[r2SCAN meta-GGA] orthorhombic K₂LiTiP₂ in Ibam, #72: hole effective mass along c = 3.4 mₑ, mh* (∥ b) = 17 mₑ
[r2SCAN+U] Ce2SiO4Te in Pbcm: average partial charge on cerium by Bader partitioning = 2.09 e, average partial charge on silicon by Bader partitioning = 3.29 e, average partial charge on oxygen by Bader partitioning = -1.58 e, average partial charge on tellurium by Bader partitioning = -1.15 e
[r2SCAN meta-GGA] orthorhombic BaMg₄Zn in Pmma, #51: Ba 5p electron count per atom (filled states) = 6.0, centroid of the occupied Ba 5p PDOS (EF = 0) = -13.96 eV, Zn 3d electron count per atom (filled states) = 10, centroid of the occupied Zn 3d PDOS (EF = 0) = -7.37 eV
[r2SCAN+U+rVV10] triclinic Co₂MnO₆ in P-1, #2: C44 = 83.5 GPa, C55 = 90.5 GPa, C66 = 49.3 GPa, C14 = -29.5 GPa, C15 = -3.8 GPa, C16 = 2.9 GPa
[HSE06 hybrid DFT] orthorhombic K₂SnI₄ in Cmmm, #65: theoretical bandgap energy = 3.10 eV
[r2SCAN meta-GGA] cubic MoFe₄Ni in F-43m, #216: ΔHf = 0.19 eV per atom
[r2SCAN meta-GGA] tetragonal HfTi₈ in I4/mmm, #139: N(EF) = 1.55 per eV per atom
[r2SCAN meta-GGA] trigonal Tl₂HfF₆ in P-3m1, #164: Hf–F nearest-neighbor distance = 2.01 Å, Tl–F nearest-neighbor distance = 2.79 Å
[r2SCAN meta-GGA] cubic V₆PtGe in Pm-3, #200: interband contribution to ε2 at 3 eV = 19, interband contribution to ε2 at 5 eV = 9.3
[r2SCAN meta-GGA] orthorhombic BaCaZn₂ in Amm2, #38: electric field gradient Vzz at Ba = -2.73 ×10²¹ V/m², electric field gradient asymmetry η at the barium nucleus = 0.37, abs(CQ) for Ba = 15.6 MHz, frequency of the uppermost Ba NQR line = 7.97 MHz, electric field gradient Vzz at Ca = 1.62 ×10²¹ V/m², electric field gradient asymmetry η at the calcium nucleus = 0.71
[r2SCAN+rVV10] monoclinic PbSe₆Br₂ in C2/m, #12: theoretical minimum direct energy gap = 1.66 eV, bandgap calculated with spin–orbit coupling (SOC) = 1.32 eV
[r2SCAN meta-GGA] orthorhombic InNbTeO₅(TeO₃) in Pca2₁, #29: theoretical minimum direct energy gap = 3.03 eV, bandgap calculated with spin–orbit coupling (SOC) = 3.02 eV
[HSE06 hybrid DFT] trigonal FrRbSeO₃ in P-3m1, #164: theoretical minimum direct energy gap = 5.70 eV, bandgap calculated with spin–orbit coupling (SOC) = 5.48 eV, theoretical spin-orbit-corrected direct band-gap energy = 5.67 eV
[r2SCAN meta-GGA] Ba8Pd5Au in I-4: C16 = 0.1 GPa
[r2SCAN meta-GGA] rhombohedral ZrTi₄Se₈ in R-3m, #166: shear modulus μ = 42.4 GPa, Young's modulus E = 101 GPa, Poisson ratio (ν) = 0.20, ρ_calc = 5.34 g cm⁻³, hydrostatic bulk modulus = 55.6 GPa, universal elastic anisotropy (AU) = 0.44
[r2SCAN meta-GGA] CsCl-type TiRh (remark: elastically unstable): C11 = 144 GPa, C12 = 234 GPa, C44 = 58.7 GPa